Calculated properties

Zr2NaN3 (space group Immm) was studied in r²SCAN, where its cell volume per atom equals 12.3 A^3/atom.